DFT results

According to r2SCAN, RbSr2IO6 (R-3) has an effective mass of holes in the a–b plane of 4.0 m_e and a mh* along c of 5.3 m_e.